| crystal | case | functional | remark | result |
|---|---|---|---|---|
| TiN(111) surface with a full O monolayer at bulk-continuation N sites, one in three O present as O-H | reaction O-H* + MoO2(acac)2 → O-MoO2(acac)* + Hacac (MoO2(acac)2 = bis(acetylacetonato)dioxomolybdenum), supercell area 1.62 nm², p_gas = 10 Pa | transition-state theory on r²SCAN+rVV10 | not checked against measurements; a structure isn't fully relaxed; other bonds change too | kB T² d ln k_des/dT for the gaseous product at 250 °C 0.89 eV; log10 of the pre-exponential factor for product desorption in s⁻¹ at 250 °C 19.7; lg(k_des/s⁻¹) for gaseous product desorption, T = 250 °C 11.2 |
| amorphous WO3 with 4.1 OH per nm² (a model of tungsten's native oxide) | reaction Hf(NMe2)4 → HfC8H24N4(H2)* (in which the surface's O-H bond parts, with what it took from the surface in brackets; Hf(NMe2)4 = tetrakis(dimethylamido)hafnium) at a full inhibitor layer of butylphosphonic acid (bound by BuPO3H2 + OH* → PC4H10O3* + H2O; 1.4 per nm²), 1.46 nm² cell | HSE06-D3(BJ)//r²SCAN+rVV10 | not checked against measurements; one patch of a glass that a learned potential made | energy of the adsorbed products relative to the separated reactants -3.45 eV |
| bare Ru(0001) slab | reaction [C4H6O2]H* + RuO4 → [C4H6O2]ORuO2(OH)* at a full inhibitor layer of butanoic acid (bound by nPrCOOH → C4H7O2* + ½ H2; 6.3 per nm²), supercell area 1.57 nm², p_gas = 10 Pa | transition-state theory on r²SCAN+rVV10 | not checked against measurements; an unconfirmed saddle; the adsorbed precursor is ionized, so this holds only at about one per cell; with estimated vibrations | log10(r_net / s⁻¹) per site at 150 °C, competing reactions neglected -7.6; log10(r_net / s⁻¹) per site at 250 °C, competing reactions neglected -6.3; log10(r_net / s⁻¹) per site at 350 °C, competing reactions neglected -5.4 |
| bare W(110) slab | reaction [C7H5O2]* + Hf(NMe2)4 → NMe2* + [C7H5O2]Hf(NMe2)3* (Hf(NMe2)4 = tetrakis(dimethylamido)hafnium) at a full inhibitor layer of benzoic acid (bound by PhCOOH → C7H5O2* + ½ H2; 2.0 per nm²), 1.48 nm² supercell | optB88-vdW//r²SCAN+rVV10 | not checked against measurements | ETS − E(separated reactants) 1.51 eV; energy barrier with respect to the adsorbed state 2.57 eV; energy of the adsorbed products relative to the separated reactants -0.42 eV |
| methylated amorphous SiO2 as a model for SiOCH, with 2.8 Si–CH3 nm⁻² and 1.4 OH nm⁻² | reaction O-H* + Mn(iPr-amd)2 → O-Mn(iPr-amd)* + HiPr-amd (Mn(iPr-amd)2 = bis(N,N'-diisopropylacetamidinato)manganese), supercell area 1.45 nm², p_gas = 10 Pa | transition-state theory on ωB97M-V//r²SCAN+rVV10 | r2SCAN+rVV10 missed its lab check on sticking probabilities; an upper limit; no saddle was found; one patch of a glass that a learned potential made; the slab may have a lower form | log10 of the reaction probability per surface collision at 250 °C 0.0 |
| a-HfO2 with 6.7 F/nm² | reaction [C4H9S]* + MoO2Cl2 → Cl* + [C4H9S]MoO2Cl at a full inhibitor layer of butanethiol (bound by BuSH + F* → C4H9S* + HF; 4.2 per nm²), supercell area 1.19 nm², p_gas = 10 Pa | transition-state theory on HSE06-D3(BJ)//r²SCAN+rVV10 | not checked against measurements; one patch of a glass that a learned potential made; the slab has a lower form; with estimated vibrations | kB T² d ln k_des/dT for the gaseous product at 400 °C 1.43 eV; lg(k_des/s⁻¹) for gaseous product desorption, T = 400 °C 9.0 |
| AlN(0001), with NH2 on three in four of the top Al atoms and NH3 on the rest, carrying the product of Mo(MeCp)(CO)2(NO) → Mo(MeCp)(CO)(NO)* + CO | reaction Mo(MeCp)(CO)(NO)* + H2 → MoH(CO)(NO)* + MeCpH, 1.00 nm² supercell | r²SCAN+rVV10 | the polar slab has an unscreened field; the reference surface relaxed to a lower form | Mo-H distance of the bond formed in the reaction, in the product geometry 1.71 Å |
| bare c-TaN(100) (distorted) | reaction Hacac → acac* + H* (by O-H scission, with the H going to the surface's N; Hacac = acetylacetone (enol)), 1.54 nm² supercell | r²SCAN+rVV10 | a structure isn't fully relaxed; its electronic state is in doubt; the ideal slab's distortion is peculiar to this cell | q_Bader of the reacting Ta atom at the transition state 1.99 e; q_Bader of the reacting N atom at the transition state -1.58 e; q_Bader of the reacting O atom at the transition state -1.12 e; q_Bader of the reacting H atom at the transition state 0.55 e |
| Si3N4 (amorphous, 4.3 F and 4.3 NH per nm² of surface) | reaction N-H* + Ru(PhEt)(Et-chd) → N-Ru(PhEt)(Et-chd·H)* (Ru(PhEt)(Et-chd) = (1-ethyl-1,4-cyclohexadiene)(ethylbenzene)ruthenium), 1.16 nm² supercell | rev-vdW-DF2//r²SCAN+rVV10 | r2SCAN+rVV10 missed its lab check on barriers; a lower path may exist; its edge-sharing tetrahedra may be unusually reactive; one patch of a glass that a learned potential made; the saddle may be that of another motion; the slab has a lower form | ETS − E(separated reactants) 0.79 eV |
| hydroxylated monoclinic ZrO2(-111), with 4.5 bridging OH per nm², carrying the product of Ru(chd)(CO)3 → Ru(chd)(CO)2* + CO | H2 adsorbed, supercell area 1.33 nm², p_gas = 10 Pa | transition-state theory on r²SCAN+rVV10 | not checked against measurements | log10 of the fractional coverage of physisorbed or chemisorbed intact molecules in equilibrium with the gas at 250 °C, not counting reactions -7.7 |
| a-Al2O3/O-Ru(C6H6)(chd·H)* with 7.2 OH nm⁻², formed via O-H* + Ru(C6H6)(chd) → O-Ru(C6H6)(chd·H)* | reaction Ru(C6H6)(chd·H)* + H2 → RuH(C6H6)* + chd·H2, supercell area 1.11 nm², p_gas = 10 Pa | transition-state theory on r²SCAN+rVV10 | not checked against measurements; a higher saddle may lie on the way; a lower path may exist; one patch of a glass that a learned potential made; the slab has a lower form | log10 of the forward prefactor in s⁻¹ at 250 °C, with the adsorbed state as the initial state 10.9; log10[k(250 °C)/s⁻¹] for the adsorbed precursor state reacting 4.4 |
| bare Cu(111) slab | reaction Hf(MeCp)2Me2 → Hf(MeCp)2Me* + Me* (Hf(MeCp)2Me2 = dimethylbis(methylcyclopentadienyl)hafnium) at a full inhibitor layer of butanethiol (bound by BuSH → C4H9S* + ½ H2; 6.1 per nm²), supercell area 1.48 nm², p_gas = 10 Pa | transition-state theory on optB88-vdW//r²SCAN+rVV10 | not checked against measurements; a higher saddle may lie on the way; a product has no bond to the surface, and might desorb; a surface atom is drawn up, over an unknown barrier; from a constrained structure, not a true saddle; the product can fall back, so it assumes a further step that takes 1 s; the top may be a constrained point on the way into the layer; with estimated vibrations | log10(r_net / s⁻¹) per site at 150 °C, competing reactions neglected -35.1; log10(r_net / s⁻¹) per site at 250 °C, competing reactions neglected -29.7; log10(r_net / s⁻¹) per site at 350 °C, competing reactions neglected -27.1 |
| amorphous InGaZnO4 with 6.9 OH/nm² | reaction O-H* + HfCp(NMe2)3 → O-Hf(NMe2)3* + CpH (HfCp(NMe2)3 = (cyclopentadienyl)tris(dimethylamido)hafnium), 1.16 nm² supercell | r²SCAN+rVV10 | not checked against measurements; one patch of a glass that a learned potential made; the slab has a lower form | energy of the adsorbed products relative to the separated reactants -2.22 eV; reaction energy from the separated reactants to the separated products -1.87 eV; ΔE_rxn (separated reactants → separated products, surface annealed) -2.18 eV; product desorption energy 0.35 eV |
| disordered RuO2 layer on Ru(0001), with 3.8 OH per nm² (a model of ruthenium's native oxide) | reaction O-H* + RuCp2 → O-Ru(C5H5)* + CpH (RuCp2 = bis(cyclopentadienyl)ruthenium), 1.57 nm² cell, gas at 10 Pa | transition-state theory on optB88-vdW//r²SCAN+rVV10 | r2SCAN+rVV10 missed its lab check on sticking probabilities; its electronic state is in doubt; one patch of a glass that a learned potential made | Ea(from adsorbed state, 250 °C) in the Arrhenius rate law 1.30 eV; log10[k(250 °C)/s⁻¹] for the adsorbed precursor state reacting 0.5; log10(k_−1/s⁻¹) for the reverse step at 250 °C 5.4; log10 of the reaction probability per surface collision at 250 °C -6.6 |
| Si0.5Ge0.5(100), with OH on each dimer's Si and H on its Ge, on alternate sides of the row | reaction O-[C3H9Si]* + MoCl5 → O-MoCl4* + [C3H9Si]Cl at a full inhibitor layer of (dimethylamino)trimethylsilane (bound by SiMe3(NMe2) + H* → SiC3H9* + C2H7N; 3.3 per nm²), 1.22 nm² cell | optB88-vdW//r²SCAN+rVV10 | not checked against measurements; a higher saddle may lie on the way; an electron may have moved between the precursor and the surface; from a constrained structure, not a true saddle; one random arrangement of the alloy | ETS − E(separated reactants) 2.96 eV; energy barrier with respect to the adsorbed state 3.85 eV |
| bare Pt(111) slab | reaction [C4H9S]* + MoCl5 → Cl* + [C4H9S]MoCl4 at a full inhibitor layer of butanethiol (bound by BuSH → C4H9S* + ½ H2; 5.4 per nm²), less one molecule per cell,, supercell area 1.67 nm², p_gas = 10 Pa | transition-state theory on optB88-vdW//r²SCAN+rVV10 | not checked against measurements; a lower path may exist; from a constrained structure, not a true saddle; the products lie above the transition state; the top may be a constrained point on the way into the layer; with estimated vibrations | Ea(from adsorbed state, 400 °C) in the Arrhenius rate law 0.38 eV; log10[k(400 °C)/s⁻¹] for the adsorbed precursor state reacting 10.7; log10 of the reaction probability per surface collision at 400 °C -3.8 |